First-principles data

tetragonal HfSiS (001)/cubic HfO2 (110) contact by r2SCAN+rVV10 with HSE06 band edges (remark: this method failed a lab check: a barrier's change between two metals on one substrate) => Schottky barrier to the conduction band 3.39 eV, Schottky barrier to the valence band 2.04 eV
tetragonal BaS3 (101)/tetragonal CuInSe2 (101) heterointerface by r2SCAN+rVV10 with HSE06 band edges => valence band lineup (BaS3 measured from CuInSe2) -0.446 eV, conduction band lineup (BaS3 measured from CuInSe2) 1.26 eV
cubic TaC (100)/cubic CuBr (110) contact by r2SCAN+rVV10 with HSE06 band edges (remark: this method failed a lab check: a barrier's change between two metals on one substrate) => Schottky barrier to the conduction band 0.803 eV, Schottky barrier to the valence band 1.38 eV
tetragonal BaHBr (001)/cubic InAs (110) stack by r2SCAN+rVV10 => ideal work of separation (W_sep) 0.186 J/m², shortest interfacial contact distance 3.29 angstrom, interface dipole -0.0698 eV
Ge (100) contacted by SrSi by r2SCAN meta-GGA => interfacial energy σ -0.266 J/m²
orthorhombic Y3TaO7 (100)/cubic Gd2Sn2O7 (110) stack by r2SCAN+rVV10 => ideal work of separation (W_sep) 2.85 J/m², shortest interfacial contact distance 2.01 angstrom, interface dipole -0.581 eV
tetragonal Y2BiO2 (103)/tetragonal InGaP2 (100) [zincblende (110)] stack by r2SCAN+rVV10 => shortest interfacial contact distance 2.25 angstrom, interface dipole -1.24 eV
orthorhombic CaB2O4 (101)/orthorhombic P (010) stack by r2SCAN+rVV10 => ideal work of separation (W_sep) 0.275 J/m², shortest interfacial contact distance 3.09 angstrom, interface dipole -0.128 eV
P42/mnm RuO2(100) on I4/mcm Hf2Si(211) by r2SCAN+rVV10 => ideal work of separation (W_sep) 5.62 J/m², shortest interfacial contact distance 2.00 angstrom, work function difference (RuO2 minus Hf2Si) 1.53 eV
tetragonal Cs2HgO2 (101)/tetragonal MgF2 (100) stack, coincidence cell 2 by r2SCAN+rVV10 => ideal work of separation (W_sep) 0.127 J/m², shortest interfacial contact distance 3.14 angstrom, interface dipole -0.149 eV
tetragonal TaNi2 (001)/rhombohedral BaNiF6 (10-10) stack by r2SCAN+rVV10 (remark: this method failed a lab check: work of separation) => ideal work of separation (W_sep) 1.96 J/m²
cubic InAs (110)/tetragonal PbBrF (001) stack by r2SCAN+rVV10 => ideal work of separation (W_sep) 0.319 J/m², shortest interfacial contact distance 2.99 angstrom, interface dipole -0.0934 eV
Hg0.25Zn0.125Cd0.625S/InP heterostructure, (110) orientation, at the in-plane lattice constant of InP by HSE06 + SOC => valence band lineup (Hg0.25Zn0.125Cd0.625S measured from InP) -0.642 eV, theoretical band gap E_g of Hg0.25Zn0.125Cd0.625S 1.61 eV, theoretical band gap E_g of InP 1.38 eV
P-3m1 Sm2O2S(0001) on F-43m AlP(111)A by r2SCAN+rVV10 with HSE06 band edges (remark: 4f levels left out) => valence band lineup (Sm2O2S measured from AlP) -1.90 eV, conduction band lineup (Sm2O2S measured from AlP) -0.233 eV
cubic ScPt (110)/orthorhombic SrSn (001) stack, coincidence cell 3 by r2SCAN+rVV10 => ideal work of separation (W_sep) 1.58 J/m², shortest interfacial contact distance 2.76 angstrom, work function difference (ScPt minus SrSn) 0.222 eV
cubic Rh (111)/cubic Au (111) stack by r2SCAN+rVV10 => ideal work of separation (W_sep) 3.00 J/m², shortest interfacial contact distance 2.65 angstrom, work function difference (Rh minus Au) 0.0731 eV
orthorhombic TiGe2 (010)/monoclinic Ga4GeO8 (20-1) stack by r2SCAN+rVV10 (remark: this method failed a lab check: work of separation) => ideal work of separation (W_sep) 0.961 J/m²
film of Sb (0001) on TaN-terminated Ta2N (10−11) (ε-Fe2N structure) by r2SCAN+rVV10 => separation work 1.39 J/m², metal–substrate work of adhesion W_a (not exceeding 2σ_metal) 0.601 J/m², wetting angle θ 0 °, equilibrium interfacial distance d_0 1.93 angstrom
Im-3m Li(110) on Pnma SrTa2O6(101) by r2SCAN+rVV10 => shortest interfacial contact distance 1.84 angstrom, interface dipole 1.61 eV
bilayer with Mo0.5W0.5Te2 on top of ZrNCl by r2SCAN+rVV10 => areal binding energy 14.1 meV Å⁻², interlayer distance d 3.59 angstrom, interface dipole 0.107 eV
bilayer with CaFI on top of HfSSe by r2SCAN+rVV10 => areal binding energy 11.2 meV Å⁻², interlayer distance d 3.68 angstrom, interface dipole -0.0745 eV
Pd(001) on Ga2O3(0001) (corundum structure) by r2SCAN+rVV10 with HSE06 band edges => Schottky barrier to the conduction band 2.17 eV [experimental value: Pd on Ga2O3 (β): Schottky barrier for electrons = 1.28 eV (single crystal, (010) face, 300 K, C-V)]
cubic Pt (110)/hexagonal Si3N4 (10-10) stack, coincidence cell 2 by r2SCAN+rVV10 => shortest interfacial contact distance 2.03 angstrom, interface dipole -1.34 eV
double perovskite Ba2YBiO6 by HSE06 hybrid DFT => theoretical smallest valence-to-conduction band separation at the same k-point 3.86 eV, theoretical band gap with SOC 3.90 eV
GaP (100) contacted by Li by r2SCAN with HSE06 band edges (remark: this method failed a lab check: a barrier's change between two contacts on one III–V crystal; this method failed a lab check: a barrier's change between two nitrides or other such compounds on Si or Ge) => Schottky barrier to the conduction band 0.828 eV, Schottky barrier to the valence band 1.41 eV
monoclinic ZnWO4 (110)/orthorhombic BaMgF4 (010) heterointerface, coincidence cell 2 by r2SCAN+rVV10 with HSE06 band edges => valence band lineup (ZnWO4 measured from BaMgF4) 2.50 eV, conduction band lineup (ZnWO4 measured from BaMgF4) -2.61 eV
tetragonal SrS2 (100)/monoclinic BiVO4 (11-1) heterointerface, coincidence cell 2 by r2SCAN+rVV10 with HSE06 band edges => valence band lineup (SrS2 measured from BiVO4) 2.42 eV, conduction band lineup (SrS2 measured from BiVO4) 1.66 eV
trigonal ZrS2 (0001)/cubic Mg2Ge (110) heterointerface by r2SCAN+rVV10 with HSE06 band edges => valence band lineup (ZrS2 measured from Mg2Ge) -1.06 eV, conduction band lineup (ZrS2 measured from Mg2Ge) 0.189 eV
TiN on GaAs(001) by r2SCAN meta-GGA => interfacial energy σ 1.59 J/m²
hexagonal VP (10-10)/monoclinic Lu2Si2O7 (110) contact by r2SCAN+rVV10 with HSE06 band edges (remark: this method failed a lab check: a barrier's change between two metals on one substrate) => Schottky barrier to the conduction band 2.45 eV, Schottky barrier to the valence band 4.27 eV
α-NaFeO2-type SrHfN2 (R-3m) by r2SCAN+rVV10 => E_form -1.68 eV atom⁻¹
rhombohedral Sb2TeSe2 (0001)/orthorhombic GeS (001) stack by r2SCAN+rVV10 => ideal work of separation (W_sep) 0.234 J/m², shortest interfacial contact distance 3.34 angstrom, interface dipole -0.221 eV